{"formula": "bare anatase TiO2(101)", "case": "reaction TiCl4 → TiCl3* + Cl* (dissociative adsorption), 1.16 nm² cell", "xc": "rev-vdW-DF2//r2SCAN+rVV10", "remark": "r2SCAN+rVV10 missed its lab check on barriers", "barrier height ΔE‡ referenced to the adsorbed reactant state [eV]": 0.23, "TS energy relative to isolated reactants [eV]": -1.14, "activation barrier for the reverse reaction [eV]": 0.25, "overall activation energy (maximum energy increase from any state to any later state) [eV]": 0.23}
{"formula": "fluorine-terminated β-phase Ga2O3(010), terminal F 2.9 nm⁻², bridging F 8.7 nm⁻²", "case": "etch step HCl(g) → Cl (on 1 Ga) + H (on 1 O) (HCl splitting its H-Cl bond, starting over Ga and O), 1.37 nm² supercell", "xc": "rev-vdW-DF2//r2SCAN+rVV10", "remark": "not checked against measurements; the surface is metastable, as it has a lower form", "ΔE‡ relative to the adsorbed reactants [eV]": 0.47, "TS energy relative to isolated reactants [eV]": -0.14, "reverse barrier height [eV]": 0.41}
{"formula": "otherwise clean adatom-reconstructed Si(111)-2×2 surface", "case": "reaction F* + H* → HF(g) (recombinative desorption) at an adatom and the nearest rest atom (Ge-F and Ge-H), surface cell area 1.54 nm²", "xc": "RPBE//r2SCAN+rVV10", "remark": "r2SCAN+rVV10 missed its lab check on barriers", "activation energy barrier (E_a) [eV]": 1.83, "reverse reaction barrier relative to the adsorbed product state [eV]": 0.53}
{"formula": "otherwise uncovered (110) surface of InAs", "case": "reaction CH3* + H* → CH4(g) (recombinative desorption) at two bonded surface atoms (In-CH3 and As-H), surface cell area 1.57 nm²", "xc": "ωB97M-V//r2SCAN+rVV10", "remark": "r2SCAN+rVV10 missed its lab check on barriers", "activation energy barrier (E_a) [eV]": 1.80, "reverse reaction barrier relative to the adsorbed product state [eV]": 2.37}
{"formula": "hydroxylated α-Al2O3(0001) surface (15.3 bridging OH nm⁻²)", "case": "reaction O-H* + Ni(iPr-amd)2 → O-Ni(iPr-amd)* + HiPr-amd (first ligand exchange; iPr-amd = N,N'-diisopropylacetamidinato), surface cell area 1.37 nm²", "xc": "ωB97M-V//r2SCAN+rVV10", "remark": "r2SCAN+rVV10 missed its lab check on barriers; a higher saddle may lie on the way; a spin crossing wasn't calculated; crowded by its periodic images", "forward reaction barrier from the adsorbed state [eV]": 0.49, "E_TS relative to separated reactants [eV]": -1.02, "reverse reaction barrier relative to the adsorbed product state [eV]": 0.61}
{"formula": "α-cristobalite SiO2(101) with 4.9 single silanols per nm²", "case": "etch step (*O)SiF3 + HCl(g) + H2O(g) → *OH + H2O(g) + SiClF3(g) (HCl breaking the last Si-O back bond, with H2O as the proton's relay; once the site has reacted with 2 HF), 1.63 nm² cell", "xc": "HSE06-D3(BJ)//r2SCAN+rVV10 with a ωB97M-V cluster correction", "remark": "r2SCAN+rVV10 missed its lab check on barriers; a higher saddle may lie on the way; a proton is already shared or passed in the adsorbed state; the saddle covers only a later part of the step; the saddle may be that of another motion", "ΔE‡ relative to the adsorbed reactants [eV]": 1.08, "overall reaction barrier, taken as the greatest climb from any state to a later one on the energy profile including desorption [eV]": 1.62}
{"formula": "hydroxylated bixbyite In2O3(111), OH_br density = 3.4 nm⁻² (br = bridging)", "case": "reaction O-SnMe(NMe2)2* + H2O → O-SnMe(NMe2)(OH)* + HNMe2 (co-reactant's ligand exchange; following O-H* + SnMe(NMe2)3 → O-SnMe(NMe2)2* + HNMe2; the grafted Sn is bonded to one O of the surface), surface cell area 1.78 nm²", "xc": "HSE06-D3(BJ)//r2SCAN+rVV10", "remark": "r2SCAN+rVV10 missed its lab check on barriers; the barrier may be largely the molecule's release from another site", "forward reaction barrier from the adsorbed state [eV]": 0.80, "E_TS relative to separated reactants [eV]": -0.12, "reverse reaction barrier relative to the adsorbed product state [eV]": 0.52, "energetic span of the reaction path, desorption included (largest rise from any state to a later one) [eV]": 0.80}
{"formula": "β-Si3N4(0001) with 6.0 NH2 and 6.0 NH per nm²", "case": "reaction N-H* + N-Ta(NMe2)4* → (N)2Ta(NMe2)3* + HNMe2 (later ligand exchange; following N-H* + Ta(NMe2)5 → N-Ta(NMe2)4* + HNMe2; the grafted Ta is bonded to one NH of the surface), 1.50 nm² cell", "xc": "r2SCAN+rVV10", "remark": "this method missed its lab check on barriers; may be largely strain", "reaction barrier [eV]": 1.44, "reverse barrier height measured from the adsorbed product state [eV]": 0.77}